{"compound": "uptake of one C5H2F6O2 molecule by [Zr(OH)4(H2O)2](aq) to produce [Zr(C5HF6O2)(OH)3(H2O)](aq) with loss of 2 H2O", "system": "ligand, in any protonation state: hexafluoroacetylacetonate", "method": "LC-ωPBE-D3(BJ)/SMD//B3LYP-D4 with no outer waters", "remark": "not checked against measurements, and ωB97M-V/SMD's mean absolute error on binding constants is 9.3 log units", "log_10 K (25 °C)": 11.1}
{"compound": "the aqueous equilibrium [TiO(OH)4]²⁻ + C2H6O2 ⇌ [TiO(C2H4O2)(OH)2]²⁻ + 2 H2O", "system": "ligand, in any protonation state: ethylene glycol", "method": "PBE0-D3(BJ)/SMD//B3LYP-D4 with no outer waters", "remark": "not checked against measurements, and ωB97M-V/SMD's mean absolute error on binding constants is 9.3 log units", "log_10 K (25 °C)": 2.8}
{"compound": "aqueous ligand substitution [WO2(C2H3O2)(OH)2(H2O)]⁻ + C2H4O2 → [WO2(C2H3O2)2(OH)(H2O)]⁻ + H2O", "system": "ligand, in any protonation state: acetate", "method": "LC-ωPBE-D3(BJ)/SMD//B3LYP-D4 with no outer waters", "remark": "not checked against measurements, and ωB97M-V/SMD's mean absolute error on binding constants is 9.3 log units", "log_10 K (25 °C)": -1.4}
{"compound": "the aqueous equilibrium [Sn(C2H4NO2)(OH)3(H2O)] + C2H5NO2 ⇌ [Sn(C2H4NO2)2(OH)2] + 2 H2O", "system": "ligand, in any protonation state: glycinate", "method": "ωB97M-V/SMD//B3LYP-D4 with 12 explicit outer waters", "remark": "not checked against measurements, and ωB97M-V/SMD's mean absolute error on binding constants is 2.5 log units", "log_10 K (25 °C)": 0.0, "ΔG° of reaction at 25 °C [kJ/mol]": 0.0}
{"compound": "the aqueous equilibrium [Ge(C2O4)(OH)4]²⁻ + C2H2O4 ⇌ [Ge(C2O4)2(OH)2]²⁻ + 2 H2O", "system": "ligand, in any protonation state: oxalate", "method": "r2SCAN-D4/SMD//B3LYP-D4 with no outer waters", "remark": "not checked against measurements, and ωB97M-V/SMD's mean absolute error on binding constants is 9.3 log units", "log_10 K (25 °C)": 16.7}
{"compound": "reaction [WO3(OH)]⁻(aq) + C3H6O3(aq) ⇌ [WO2(C3H4O3)(OH)(H2O)]⁻(aq)", "system": "ligand, in any protonation state: L-lactate", "method": "LC-ωPBE-D3(BJ)/SMD//B3LYP-D4 with no outer waters", "remark": "not checked against measurements, and ωB97M-V/SMD's mean absolute error on binding constants is 9.3 log units", "log_10 K (25 °C)": 5.9}
{"compound": "complexation reaction [Pt(OH)4(H2O)2] + C5H8O2 ⇌ [Pt(C5H7O2)(OH)3(H2O)2] + H2O in aqueous medium", "system": "ligand, in any protonation state: acetylacetonate", "method": "ωB97M-V/SMD//B3LYP-D4 with 12 explicit outer waters plus a DLPNO-CCSD(T) correction found without them", "remark": "not checked against measurements, and ωB97M-V/SMD's mean absolute error on binding constants is 2.5 log units", "log_10 K (25 °C)": 9.5}
{"compound": "complexation reaction [WO4]²⁻ + C6H6O3 = [WO3(C6H5O3)(OH)]²⁻ in water", "system": "ligand, in any protonation state: maltolate", "method": "r2SCAN-D4/SMD//B3LYP-D4 with no outer waters", "remark": "not checked against measurements, and ωB97M-V/SMD's mean absolute error on binding constants is 9.3 log units", "log_10 K (25 °C)": -1.1}
{"compound": "complexation reaction [WO2(OH)2(H2O)2] + C2H4O2 ⇌ [WO2(C2H3O2)(OH)(H2O)2] + H2O in aqueous medium", "system": "ligand, in any protonation state: acetate", "method": "LC-ωPBE-D3(BJ)/SMD//B3LYP-D4 with no outer waters", "remark": "not checked against measurements, and ωB97M-V/SMD's mean absolute error on binding constants is 9.3 log units", "log_10 K (25 °C)": -0.6}
{"compound": "reaction [Hf(OH)6]²⁻ + C6H5NO2 ⇌ [Hf(C6H4NO2)(OH)5]²⁻ + H2O in aqueous solution", "system": "ligand, in any protonation state: picolinate", "method": "ωB97M-V/SMD//B3LYP-D4 with no outer waters", "remark": "not checked against measurements, and ωB97M-V/SMD's mean absolute error on binding constants is 9.3 log units", "log_10 K (25 °C)": 6.4, "ΔG° of reaction at 25 °C [kJ/mol]": -36.8}